First-principles data

r²SCAN run on reconstructed bare monoclinic HfO2(001) with O then replaced by 2 F at 0.9 per nm², recoil ejection of Hf from the surface, kick along the outward normal to the Hf atom, which has 5 Hf-O and 1 Hf-F bonds to the surface and lies 1.20 Å below the highest atom, 1.06 nm² cell at 0 K finished: mean Hf–O anchoring bond length, pre-kick = 2.09 angstrom, length of the Hf-F bond anchoring it to the surface prior to recoil = 2.28 angstrom, QTAIM charge of the kicked Hf atom prior to the kick = 2.61 e, avg. Bader charge (bonded F neighbors, pre-kick) = -0.77 e, avg. Bader charge (bonded O neighbors, pre-kick) = -1.28 e